DFT results

compound & space group & case & theory & electron affinity (EA) [eV] \\
\hline
HfS$_{3}$SeZr & - & nanosheet & LDA & 5.42 \\
AlGa$_{4}$Sb$_{5}$(1 0 0) surface & Imm2 & slab thickness = 4.4 Å & PBE & 3.87 \\